Simulation summary

| compound | space group | case | method | strain normal to the (0001) plane [%] |
|---|---|---|---|---|
| Ta6NbC7 | #166 | +2% (0001) biaxial strain | DFT-PBEsol | -1.445 |
| SiGe | #156 | -0.75% (0001) biaxial strain | DFT-PBEsol | 0.318 |